Computed values

formula & space group & method & mean Ga–neighbor distance (4 nearest neighbors) [angstrom] & mean Al–neighbor distance (4 nearest neighbors) [angstrom] \\
\hline
monoclinic Al1 Ga2 In3 N6 & Cm & DFT-PBEsol & 2.004 & 1.942 \\